DFT results

We ran r2SCAN on hexagonal AgGdSi (P-62m) and found that its plasma energy is 1.02 eV, its rms Fermi velocity ⟨v_F²⟩^(1/2) is 2.84 ×10⁵ m/s, its electrical resistivity times electron MFP is 148 ×10⁻¹⁶ Ω m², its lowest free-carrier plasma energy is 0.79 eV, its highest plasma frequency ωp in any direction is 1.37 eV and its ρ0λ along the best axis is 98.9 ×10⁻¹⁶ Ω m².